Simulation summary

Crystal  Space group  System  Method  Remark  Result
low quartz (SiO2)  -  gold at an interstitial site, in its lowest form at each charge  DD-r2SCAN  not checked against measurements  relaxation volume ΔV_rel of the +1 charge state, Fermi energy at the valence band edge 23.1 Å^3; relaxation volume in charge state +1 with the Fermi level at the conduction band minimum 43.8 Å^3; biaxial strain coefficient of the formation energy ((001) plane, tensile strain positive) in charge state +1, Fermi energy at the valence-band maximum -106 meV/%; rate of change of the formation energy with uniaxial-stress tensile strain along [100], q = +1, Fermi energy at the valence band edge, lowest value over orientations -57 meV/%; maximum strain derivative of the defect formation energy over orientations, uniaxial tension along [100], charge state +1, Fermi level at the VBM -21 meV/%
c-In2O3  -  rhodium atom occupying an indium lattice site, in its lowest form at each charge  DD-r2SCAN  not checked against measurements  defect relaxation volume for q = 0 -6.3 Å^3; formation energy sensitivity to equibiaxial tensile strain in the (001) plane for the defect with charge 0, ∂E_form/∂ε 72 meV/%; rate of change of the formation energy with uniaxial-stress tensile strain along [110], q = 0, lowest value over orientations 23 meV/%; dE_f/dε for uniaxial stress ∥ [110] (ε > 0 in tension, q = 0, max. over orientations) 27 meV/%
intermetallic RuAl  Pm-3m, #221  silver atom occupying an aluminum lattice site  r²SCAN  -  relaxation volume in a 216-site supercell 4.5 Å^3; d_min(defect–Ru) 2.62 Å; net atomic charge of the Ag defect atom from Bader analysis -0.17 e
fcc Cu  -  substitutional sulfur  RPBE  the same calculation in PBEsol missed its lab check  relaxation volume ΔV_rel 4.0 Å^3; biaxial strain coefficient of the formation energy, (111) plane, tensile strain positive -41 meV/%; ∂E_form/∂ε for [100] uniaxial loading with free lateral relaxation, tensile strain positive -6 meV/%
baddeleyite (ZrO2)  -  zirconium self-interstitial, in its lowest form at each charge  HSE06  not checked against measurements  relaxation volume ΔV_rel of the +2 charge state, Fermi energy at the valence band edge 16.0 Å^3; relaxation volume in charge state +2 with the Fermi level at the conduction band minimum 14.9 Å^3; biaxial strain coefficient of the formation energy ((001) plane, tensile strain positive) in charge state +2, Fermi energy at the valence-band maximum -149 meV/%; strain sensitivity of the charged-state formation energy at the VBM, q = +2, uniaxial tensile stress along [100], signed per unit tensile strain -15 meV/%
periclase (MgO)  -  vacancy–sodium complex (Va_Mg–Na_Mg), in its lowest form at each charge  r²SCAN  not checked against measurements  relaxation volume ΔV_rel of the -1 charge state, Fermi energy at the valence band edge 6.6 Å^3; relaxation volume in charge state -1 with the Fermi level at the conduction band minimum -3.2 Å^3
4H-SiC  -  fluorine–fluorine complex (F_i–F_i), in its lowest form at each charge  r²SCAN  not checked against measurements  defect relaxation volume for q = 0 17.3 Å^3; formation energy sensitivity to equibiaxial tensile strain in the (001) plane for the defect with charge 0, ∂E_form/∂ε -539 meV/%; rate of change of the formation energy with uniaxial-stress tensile strain along [100], q = 0, lowest value over orientations -286 meV/%; dE_f/dε for uniaxial stress ∥ [100] (ε > 0 in tension, q = 0, max. over orientations) -89 meV/%
InGaZnO4 (indium gallium zinc oxide)  P2/m, #10  vacant oxygen site, with its cations ordered, in its lowest form at each charge  HSE06  not checked against measurements  defect relaxation volume for q = 0 -4.4 Å^3; formation energy sensitivity to equibiaxial tensile strain in the (001) plane for the defect with charge 0, ∂E_form/∂ε 126 meV/%; ∂E_form/∂ε for [100] uniaxial loading with free lateral relaxation, tensile strain positive, charge 0 43 meV/%